Simulation summary

Within LDA, B2 NiAl (+2% uniaxial strain along [110], other dimensions held) is found to have a density of states N(E) averaged over approximately E<sub>F</sub> ± 0.2 eV of 0.403 states/eV per atom, an average Fermi velocity of 7.195 10⁵ m/s, a strain energy E<sub>s</sub> of 4.740 meV atom⁻¹ and a uniaxial tensile stress (negative in compression) of 6.441 GPa.
Within HSE06, orthorhombic Ag<sub>5</sub>Zn [Pmmm] is found to have a density of states N(E) averaged over approximately E<sub>F</sub> ± 0.2 eV of 0.232 states/eV per atom.
Within rev-vdW-DF2, tetragonal Ti<sub>2</sub>MoPd [P4/mmm] is found to have a density of states N(E) averaged over approximately E<sub>F</sub> ± 0.2 eV of 0.685 states/eV per atom and an average Fermi velocity of 3.211 10⁵ m/s.
Au2SnIn [Fm-3m] was studied in PBEsol, where its density of states N(E) averaged over approximately E<sub>F</sub> ± 0.2 eV equals 0.434 states/eV per atom, its average Fermi velocity equals 12.52 10⁵ m/s, its unscreened plasma energy averaged over polarisation directions equals 9.438 eV, its ρ<sub>0λ</sub> averaged over transport directions equals 7.248 10⁻¹⁶ Ω m², its elastic stiffness constant C<sub>11</sub> equals 84.62 GPa and its elastic stiffness constant C<sub>12</sub> equals 90.90 GPa.
Within vdW-DF-C09, tetragonal LaIrIn<sub>3</sub> [I4mm] is found to have a density of states N(E) averaged over approximately E<sub>F</sub> ± 0.2 eV of 0.560 states/eV per atom.
Within WC, tetragonal La<sub>3</sub>AuGa<sub>2</sub> [P4/mmm] is found to have a density of states N(E) averaged over approximately E<sub>F</sub> ± 0.2 eV of 0.997 states/eV per atom.
hexagonal YScAl<sub>6</sub> [P-6m2] was studied in PBEsol+SOC, where its density of states N(E) averaged over approximately E<sub>F</sub> ± 0.2 eV equals 0.379 states/eV per atom.
hexagonal SrPdSb [P-6m2] was studied in LDA+SOC, where its density of states N(E) averaged over approximately E<sub>F</sub> ± 0.2 eV equals 0.533 states/eV per atom and its average Fermi velocity equals 5.571 10⁵ m/s.